Within DFT-r2SCAN, Er1 Ga1 Zn1 in P6_3mc is found to have a field gradient Vzz (Zn) of 3.83 ×10²¹ V/m², a field gradient's asymmetry (Zn) of 0.00, a quadrupole coupling size (Zn) of 11.3 MHz, a highest NQR line (Zn) of 3.39 MHz, a field gradient Vzz (Ga) of 4.20 ×10²¹ V/m² and a field gradient's asymmetry (Ga) of 0.00.

In4Se5S in C2/m was studied in r2SCAN+rVV10, where its electrons per atom (filled shells, In 5s) equals 1.0, its band centre from the Fermi level (filled shells, In 5s) equals -5.89 eV, its electrons per atom (filled shells, In 5p) equals 1.6, its electrons per atom (filled shells, Se 4p) equals 4.5, its band centre from the Fermi level (filled shells, Se 4p) equals -2.26 eV and its electrons per atom (filled shells, S 3p) equals 4.7.